Calculated properties

Ca2LaRu2O7 (space group Cmc21) / r2SCAN+rVV10 / E_f -2.44 eV per atom
hafnium germanate (space group P2/c, #13) / r2SCAN / E_f -2.77 eV per atom
MgGaS₂Cl (space group P3̄m1, #164) / r2SCAN / E_f -1.40 eV per atom
Ni₂₇MnO₂₈ (space group C2/m, #12) / r2SCAN+U / E_f -1.26 eV per atom
SrAu₂BiSb (space group P2₁/m, #11) / r2SCAN+rVV10 / E_f -0.56 eV per atom
Zr3Pb2C2 (space group R-3m) / r2SCAN+rVV10 / E_f -0.71 eV per atom
MnFe₄Te₄ (space group C2, #5) / r2SCAN / E_f -0.09 eV per atom
rhodium vanadate (space group P4̄2₁m, #113) / r2SCAN / E_f -1.85 eV per atom
Gd₃Cu₂Al₃O₁₂ (space group Ia3̄d, #230) / r2SCAN+U / E_f -2.84 eV per atom
V6O13 (space group C2/m) / r2SCAN / E_f -2.59 eV per atom [measured: formation enthalpy -4420 kJ/mol (298 K)]
TiNbSi₄ (space group F222, #22) / r2SCAN+rVV10 / E_f -0.56 eV per atom
CaLaYHfCON₂ (space group P4/nmm, #129) / r2SCAN / E_f -1.83 eV per atom